{"formula": "B31 NiSi", "case": "-1.2% uniaxial strain along [001]", "xc": "GGA-PBE", "lowest optical phonon at the zone centre (negative if imaginary) [cm⁻¹]": 150.0}
{"formula": "cubic BAs", "sg": "F-43m", "case": "-2.4% biaxial strain in the (001) plane", "xc": "GFN1-xTB (tight binding)", "lowest optical phonon at the zone centre (negative if imaginary) [cm⁻¹]": 733.1}
{"formula": "anatase TiO2", "sg": "I41/amd", "case": "-3% biaxial strain in the (100) plane, other dimensions held", "xc": "GGA-PBEsol", "lowest optical phonon at the zone centre (negative if imaginary) [cm⁻¹]": 92.05}
{"formula": "AuCuSn2", "sg": "P-3m1", "case": "-1.2% uniaxial strain along [0001]", "xc": "PET-OMAD-S (machine-learned potential)", "lowest optical phonon at the zone centre (negative if imaginary) [cm⁻¹]": 79.09}
{"formula": "CaSrNb2O6", "sg": "P4/mmm", "xc": "MACE-MPA-0 (machine-learned potential)", "lowest optical phonon at the zone centre (negative if imaginary) [cm⁻¹]": -124.8}
{"formula": "KLiTe", "sg": "P4/nmm", "case": "+2% biaxial strain in the (001) plane, other dimensions held", "xc": "GGA-PBEsol", "lowest optical phonon at the zone centre (negative if imaginary) [cm⁻¹]": 71.31}
{"formula": "cubic perovskite SrTiO3", "xc": "r2SCAN meta-GGA", "lowest optical phonon at the zone centre (negative if imaginary) [cm⁻¹]": -84.39, "mean electronic relative permittivity": 5.637, "long-wavelength refractive index (mean over directions)": 2.374, "birefringence (extraordinary less ordinary index)": 0.000, "experimental value": "electronic permittivity = 5.2 (perovskite), refractive index = 2.41 (cubic, mean index); SrTiO3 (phase not stated): size of the birefringence = 0.001 (single crystal, 99% 18O-substituted, ferroelectric, approximate low-temperature maximum, zero field, rotating analyzer)"}
{"formula": "ZnAl6SnN8", "sg": "Pm", "xc": "GGA-PBE", "lowest optical phonon at the zone centre (negative if imaginary) [cm⁻¹]": 144.7}
{"formula": "BaSrAsI", "sg": "R3m", "xc": "PET-OMAD-S (machine-learned potential)", "lowest optical phonon at the zone centre (negative if imaginary) [cm⁻¹]": 54.12}
{"formula": "rutile NbO2", "sg": "P42/mnm", "xc": "PET-OMat-S (machine-learned potential)", "lowest optical phonon at the zone centre (negative if imaginary) [cm⁻¹]": 97.42}
{"formula": "MgAg2", "sg": "Cmcm", "xc": "MACE-MPA-0 (machine-learned potential)", "lowest optical phonon at the zone centre (negative if imaginary) [cm⁻¹]": 23.96}
{"formula": "SnSi9", "sg": "Cm", "xc": "PET-OMat-S (machine-learned potential)", "lowest optical phonon at the zone centre (negative if imaginary) [cm⁻¹]": 77.79}